Computed values

| compound | space group | system | functional | remark | ΔE_f [eV] |
|---|---|---|---|---|---|
| cubic Ti4P3 | No. 220 | neutral Ti monovacancy, 28-atom supercell, P-rich conditions | HSE06 | doubtful: it includes the strain energy of another functional's geometry | 0.0 |
| rhombohedral NaAg2SbBr6 | No. 146 | neutral Cu interstitial, 30-site supercell, all Δμ = 0 relative to the elemental phases | r2SCAN | - | 1.6 |
| trigonal Ti3W3Al2C4 | No. 156 | neutral W monovacancy (site 2 of 3), 48-site supercell, all Δμ = 0 relative to the elemental phases | SG4 | doubtful: it includes the strain energy of another functional's geometry | 0.9 |
| cubic YAgPd6O8 | No. 200 | neutral Pd self-interstitial, 32-site supercell, all Δμ = 0 relative to the elemental phases | PBEsol | - | 3.3 |
| cubic Cs2SrCdCl6 | No. 225 | neutral Sr monovacancy, 40-site supercell, all Δμ = 0 relative to the elemental phases | r2SCAN+D4 | doubtful: it includes the strain energy of another functional's geometry | 10.3 |
| Mg2Cd3Se3Te2 | Cm | neutral Cd-on-Te antisite (next to 1 Cd and 3 Mg), 30-atom cell, from the pure elements | HSE06 | doubtful: it includes the strain energy of another functional's geometry | 4.3 |
| monoclinic CaYSc2Se4 | No. 10 | neutral Y self-interstitial, 32-site supercell, all Δμ = 0 relative to the elemental phases | MS1 | doubtful: it includes the strain energy of another functional's geometry | 4.4 |
| Cs2AuBi | Cmcm | neutral Au-on-Cs antisite, 32-atom cell, from the pure elements | BEEF-vdW | doubtful: it includes the strain energy of another functional's geometry | 0.8 |
| monoclinic MgBi2 | No. 12 | neutral Bi-on-Mg antisite, 36-atom supercell, Bi-rich conditions | PBEsol | doubtful | 0.4 |
| monoclinic Zr3GeSi | No. 12 | neutral Zr monovacancy (next to 2 Ge and 4 Si), 30-site supercell, all Δμ = 0 relative to the elemental phases | HSE06 | doubtful: it includes the strain energy of another functional's geometry | 4.3 |
| monoclinic Cd2Hg3Se2Te3 | No. 8 | neutral Te monovacancy (next to 4 Cd), 30-site supercell, all Δμ = 0 relative to the elemental phases | HSE06 | doubtful: it includes the strain energy of another functional's geometry | 2.7 |
| EuGe2-type barium disilicide | - | neutral K interstitial, 54-atom supercell, Si-rich conditions | HSE06 | doubtful: it includes the strain energy of another functional's geometry | 3.6 |
| tetragonal TaPd6Bi | No. 123 | neutral Pd monovacancy (next to 8 Pd and 4 Ta), 32-site supercell, all Δμ = 0 relative to the elemental phases | vdW-DF3-opt1 | doubtful: it includes the strain energy of another functional's geometry | 2.0 |
| Y2Au2Sn | P42/mnm | neutral Au interstitial, 40-atom cell, from the pure elements | PBEsol | - | 0.3 |
| Fe7Pt | Im-3m | neutral N interstitial, 32-atom cell, Pt-rich | GAM | doubtful: it includes the strain energy of another functional's geometry | 2.2 |
| TiNi3Si4 | Pm | neutral Ni-on-Ti antisite, 32-atom cell, from the pure elements | HSE06 | doubtful: it includes the strain energy of another functional's geometry | -0.2 |
| trigonal Sr2YS3 | No. 164 | neutral Y monovacancy, 24-site supercell, all Δμ = 0 relative to the elemental phases | PET-OMAD-S (machine-learned potential) | - | 2.0 |
| tetragonal SrLa4Te5 | No. 139 | neutral Te monovacancy (next to 2 La and 4 Sr), 30-site supercell, all Δμ = 0 relative to the elemental phases | r2SCAN | - | 4.5 |
| tetragonal Sc6RuCo | No. 139 | neutral Co monovacancy, 32-site supercell, all Δμ = 0 relative to the elemental phases | PBEsol | - | 1.0 |
| tetragonal Cs2GeI4 | No. 139 | neutral I monovacancy (next to 2 Ge), 35-site supercell, all Δμ = 0 relative to the elemental phases | HSE06 | doubtful: it includes the strain energy of another functional's geometry | 2.1 |
| monoclinic Cd8SSeTe6 | No. 8 | neutral Te monovacancy (site 5 of 6), 32-site supercell, all Δμ = 0 relative to the elemental phases | HSE06 | doubtful: it includes the strain energy of another functional's geometry | 2.9 |
| rhombohedral Ge2HfTiO6 | No. 160 | neutral Ge monovacancy (site 1 of 2), 40-site supercell, all Δμ = 0 relative to the elemental phases | PBEsol | - | 2.7 |
| trigonal InAlAsSb | No. 156 | neutral As-on-Sb antisite (next to 4 In), 32-site supercell, all Δμ = 0 relative to the elemental phases | r2SCAN | - | -0.5 |
| K2YSbTe4 | P2/m | neutral Y-on-Sb antisite, 32-atom cell, from the pure elements | r2SCAN+rVV10 | - | -4.3 |